Calculated properties

When a surface Ni atom (bonded to 9 Ni, and to C and Co of the adsorbate; 0.1 Å above the adsorbate-free surface's top heavy atom) beside the adsorbed product of the step CoCp(CO)2 → Co(C5H5)(CO)* + CO* on bare Ni(111) (coverage 1.20 per nm²) is calculated with r2SCAN ΔSCF on r2SCAN+rVV10 geometries (remark: its lab check passed, but had no case like this; the product may have lower forms; about the mean of a spin-split line), the Ni 2p3/2 core-level shift with respect to the substrate line is 0.06 eV, the initial-state Ni 2p3/2 chemical shift referenced to the substrate signal is -0.29 eV and the Ni 2p3/2 XPS shift due to final-state effects, measured from the substrate's own peak is 0.35 eV.